Simulation summary

[HSE06@PBE] ZnSnAsP(010) surface (Cc), film thickness 12.2 Å: ionization potential (IP) = 5.38 eV
[PW91] ordered Ba0.5Ca0.5F2(11-20) surface (R-3m), film thickness 8.3 Å (remark: doubtful: it includes the strain energy of another functional's geometry): specific surface energy = 0.31 J/m^2
[PBE] TiCoSi(001) surface (Pnma), film thickness 10.2 Å: work function φ = 3.75 eV
[r²SCAN] DyMn2Si2 (I4/mmm) (remark: doubtful: it includes the strain energy of another functional's geometry): formation energy = -0.58 eV per atom
[PBE+D3(BJ)] CuBiOTe (P4/nmm), substitutional phosphorus impurity at the tellurium site (P_{Te}), 1 out of 8 (remark: doubtful: it includes the strain energy of another functional's geometry): substitution energy E_sub = 0.39 eV
[PET-OMat-S (machine-learned potential)] WTiO4 (P2_1/c): lowest optical phonon frequency at Γ (imaginary shown as negative) = -75.16 cm⁻¹
[PBEsol] ZrWC (P3m1): elastic tensor component C13 = 136.8 GPa, elastic tensor component C33 = 424.5 GPa, elastic tensor component C44 = 56.90 GPa
[r²SCAN] CdInGaO4 (Imma): Hill-averaged shear modulus GH = 53.94 GPa, Hill Young's modulus EH = 145.4 GPa, ΔE_mix vs. Fd-3m CdIn2O4 and Fd-3m CdGa2O4 = 17.93 meV/atom
[LDA] TaWN2 (P3m1): a = 3.018 Å
[BLYP] W3Se5S, substitutional antimony impurity at the selenium site (Sb_{Se}) (site 2 of 3) in a sheet, 1 out of 20 (remark: doubtful: it includes the strain energy of another functional's geometry): substitution energy E_sub = 2.05 eV
[PBE+D3(BJ)] ordered InSe0.5S0.5 (P-3m1), sheet, 3L: cleaving energy = 0.30 J/m^2
[TPSS] ordered AlAs0.5Sb0.5(11-20) surface (R3m), film thickness 12.7 Å: ionization potential (IP) = 5.00 eV